DFT results

Crystal & Symmetry & System & measured & Method & Remark & Result \\
\hline
orthorhombic RhCu$_{5}$ & Cmmm & - & - & GGA-PBEsol & - & electronic density of states near the Fermi level (within about 0.2 eV) 0.483 states/eV per atom; G$_{Hill}$ 57.93 GPa; modulus of elasticity (Hill average) 157.4 GPa; Poisson's ratio (Voigt–Reuss–Hill average) 0.359; speed of sound (longitudinal, polycrystalline) 5.154 km/s; speed of sound (shear waves, polycrystal) 2.419 km/s \\
monoclinic Ir$_{2}$Au$_{5}$ & C2/m & - & - & HISS & - & electronic density of states near the Fermi level (within about 0.2 eV) 0.383 states/eV per atom \\
SrAlSi2 & P-3m1 & - & - & HSE & doubtful & electronic density of states near the Fermi level (within about 0.2 eV) 0.147 states/eV per atom \\
orthorhombic WMoRu$_{4}$Cu$_{2}$ & Amm2 & - & - & GGA-PBEsol & - & electronic density of states near the Fermi level (within about 0.2 eV) 0.955 states/eV per atom; G$_{Hill}$ 107.4 GPa; modulus of elasticity (Hill average) 287.1 GPa; Poisson's ratio (Voigt–Reuss–Hill average) 0.337; speed of sound (longitudinal, polycrystalline) 5.878 km/s; speed of sound (shear waves, polycrystal) 2.917 km/s \\
rhombohedral Sn$_{2}$AsTe & R$\bar{3}$m & - & - & HISS & - & electronic density of states near the Fermi level (within about 0.2 eV) 0.456 states/eV per atom \\
monoclinic BaPtAs$_{2}$ & P2/m & - & - & LDA & - & electronic density of states near the Fermi level (within about 0.2 eV) 0.133 states/eV per atom \\
trigonal Ti$_{4}$CAs$_{2}$N & P$\bar{3}$m1 & on the lattice of Ti4CSb2N & - & mBEEF & - & electronic density of states near the Fermi level (within about 0.2 eV) 0.567 states/eV per atom \\
orthorhombic Ca$_{3}$Fe$_{2}$O$_{5}$ & Immm & - & - & r²SCAN+rVV10 & - & electronic density of states near the Fermi level (within about 0.2 eV) 0.265 states/eV per atom; spin polarisation of the electronic states near the Fermi level -77.72 %; maximum spin magnetic moment on a single atom 3.176 μB \\
WIr2In & P4/mmm & - & - & OFR2 & - & electronic density of states near the Fermi level (within about 0.2 eV) 0.439 states/eV per atom; ⟨v$_{F}$⟩ 6.949 10⁵ m/s \\
tetragonal LaPtAs & I4$_{1}$md & - & - & r²SCAN+rVV10 & - & electronic density of states near the Fermi level (within about 0.2 eV) 0.414 states/eV per atom \\
cubic ZrTaNb$_{2}$ & Fm$\bar{3}$m & - & - & GGA-PBEsol & - & electronic density of states near the Fermi level (within about 0.2 eV) 1.707 states/eV per atom; ⟨v$_{F}$⟩ 4.449 10⁵ m/s; G$_{Hill}$ 30.25 GPa; modulus of elasticity (Hill average) 85.40 GPa; C$_{11}$ 212.3 GPa; C$_{12}$ 135.1 GPa \\
tetragonal dinickel silicide & P4/nmm & - & - & HSE & - & electronic density of states near the Fermi level (within about 0.2 eV) 0.120 states/eV per atom \\
tetragonal V$_{3}$Se$_{2}$ & I4/mmm & on the lattice of V3S2 & - & HSE & - & electronic density of states near the Fermi level (within about 0.2 eV) 0.437 states/eV per atom \\
cubic NbMo$_{2}$ & Fd$\bar{3}$m & - & - & LDA & - & electronic density of states near the Fermi level (within about 0.2 eV) 1.260 states/eV per atom \\
elemental silver & - & +3% biaxial strain in the (111) plane, other dimensions held & unstrained Ag (Fm-3m): plasma energy 9.12 eV (Drude model), plasma energy 9.2 eV (Drude fit with constant interband permittivity), plasma energy 9 eV (approximate, Drude plasma energy) & LDA & - & electronic density of states near the Fermi level (within about 0.2 eV) 0.281 states/eV per atom; ⟨v$_{F}$⟩ 13.77 10⁵ m/s; Drude plasma energy ħω_p averaged over directions 8.849 eV; in-plane Drude plasma frequency 8.814 eV; free-carrier plasma energy in the c direction 8.917 eV; orientationally averaged ρλ figure of merit 8.839 10⁻¹⁶ Ω m² \\
tetragonal palladium monosilicide & P4/nmm & - & - & r²SCAN & - & electronic density of states near the Fermi level (within about 0.2 eV) 0.228 states/eV per atom; ⟨v$_{F}$⟩ 7.445 10⁵ m/s \\
hexagonal In$_{2}$As & P6$_{3}$/mmc & - & - & r²SCAN & doubtful & electronic density of states near the Fermi level (within about 0.2 eV) 0.327 states/eV per atom \\
tetragonal ZrNbCB & P4/mmm & - & - & HSE & - & electronic density of states near the Fermi level (within about 0.2 eV) 0.160 states/eV per atom; ⟨v$_{F}$⟩ 5.216 10⁵ m/s \\
rhombohedral BaPdZnIn & R3m & on the lattice of BaAuZnIn & - & r²SCAN+rVV10 & - & electronic density of states near the Fermi level (within about 0.2 eV) 0.534 states/eV per atom; ⟨v$_{F}$⟩ 4.871 10⁵ m/s \\
orthorhombic CoBiS & Pmn2$_{1}$ & - & - & TM & - & electronic density of states near the Fermi level (within about 0.2 eV) 0.390 states/eV per atom \\
cubic V$_{3}$W$_{5}$ & Im$\bar{3}$m & +1.5% biaxial strain in the (110) plane & - & WC & - & electronic density of states near the Fermi level (within about 0.2 eV) 0.574 states/eV per atom \\
rhombohedral InB$_{3}$As$_{4}$ & R3m & at 10 GPa & - & r²SCAN & - & electronic density of states near the Fermi level (within about 0.2 eV) 0.179 states/eV per atom \\
orthorhombic W$_{2}$PtPd$_{3}$ & Pmm2 & on the lattice of Nb2PtPd3 & - & HSE12s & - & electronic density of states near the Fermi level (within about 0.2 eV) 0.433 states/eV per atom \\
hexagonal BaP & P$\bar{6}$m2 & on the lattice of CaP & - & r²SCAN & - & electronic density of states near the Fermi level (within about 0.2 eV) 0.368 states/eV per atom; ⟨v$_{F}$⟩ 2.348 10⁵ m/s \\